Simulation summary

Task: estimate the r2SCAN+D3(BJ) result for OCl2 (I41/amd) (at 0.5 GPa).
Answer: atomic volume 20.5 A^3/atom

Q: What does r²SCAN give for Zr4Mg (#12)?
A: The average DOS within approximately ±0.2 eV of the Fermi level is 1.038 states/eV per atom.

Task: estimate the MACE-MPA-0 (machine-learned potential) result for Sr4AgCu3 (#25).
Answer: minimum optical phonon frequency ω_min at the Γ point (imaginary modes negative) 45.96 cm⁻¹

Q: What does HSE give for LaAlTiO5 (C2/c) (+3% biaxial strain in the (001) plane)?
A: The longest La–neighbour distance in the first coordination sphere is 2.642 Å and the strain perpendicular to the (001) plane is -1.772 %.